DFT results

AgZn$_{6}$AlTe$_{2}$S$_{6}$ (Cm) | HSE06 | calculated band-gap energy (incl. SOC): 2.28 eV
CdZn$_{7}$P$_{16}$ (C2) | HSE06 | calculated band-gap energy (incl. SOC): 1.96 eV
CdZn3Sn4N8 (P-4) | HSE06 | calculated band-gap energy (incl. SOC): 1.01 eV
Sr$_{4}$YBi$_{2}$AlO$_{12}$ (R$\bar{3}$) | HSE06 | calculated band-gap energy (incl. SOC): 3.17 eV
Ba$_{23}$PbSb$_{8}$(BO$_{3}$)$_{8}$ (P3m1) | r2SCAN | calculated band-gap energy (incl. SOC): 1.33 eV
Bi$_{2}$Mn(TeO$_{6}$)(SeO$_{4}$)$_{2}$ (P$\bar{3}$1c) | HSE06 | calculated band-gap energy (incl. SOC): 3.04 eV
LiAgZn4Al2O8 (Pc) | HSE06 | calculated band-gap energy (incl. SOC): 2.94 eV
Ca6La5InGa18O6S36 (P1) | HSE06 | calculated band-gap energy (incl. SOC): 2.54 eV | energy relative to competing phases: 19 meV per atom